Simulation summary

At the hybrid DFT (HSE06) level, PbSnTe2 (R3m) (-1.2% uniaxial strain along [1-100]) shows an average Poisson strain of 0.411 %.

According to DFT (r2SCAN), trigonal In2Ga2PSb3 (P3m1) (-0.8% [0001] uniaxial strain) has an average Poisson strain of 0.173 %.

According to r²SCAN+D3(BJ), 3R-molybdenum(IV) selenide (-0.8% [0001] uniaxial strain) has an average Poisson strain of 0.051 %.

According to DFT (r2SCAN), magnesium metasilicate ilmenite (+0.75% [1-100] uniaxial strain) has an average Poisson strain of -0.176 %.

At the DFT (r2SCAN) level, trigonal WMoSi2C4 (P3m1) (+2% [0001] uniaxial strain) shows an average Poisson strain of -0.521 %.

At the hybrid DFT (HSE06) level, hexagonal zinc telluride (P6_422) (+0.75% [0001] uniaxial strain) shows an average Poisson strain of -0.235 %.

According to DFT (r2SCAN), trigonal HgZn3Se2Te2 (P3m1) (-1.5% [11-20] uniaxial strain) has an average Poisson strain of 0.448 %.

At the hybrid DFT (HSE06) level, tetragonal MgZn4SSe4 (I-4m2) (+2% [001] uniaxial strain) shows an average Poisson strain of -0.732 %.